Calculated properties

Experiment gives Mn7NaO12 (Im-3) a = 7.308 Å (CaCu3Mn4O12 type). cubic Mn₇NaO₁₂ was studied in PBE+U, where its cell length a equals 7.435 angstrom.

MoNbSSe₃ (space group #156) was studied in LDA (remark: doubtful: it includes the strain energy of another functional's geometry), where its enthalpy of formation equals -0.9 eV atom⁻¹.

Al₃AsP₂ (space group #156) (+0.75% equibiaxial strain in (101̄0)) was studied in PET-MAD-S 1.6 (machine-learned potential), where its atomic volume equals 22 Å³/atom.

Within PBE, BaO₆PbSrZr (space group #47) is found to have a calculated minimum direct band gap of 1.713 eV.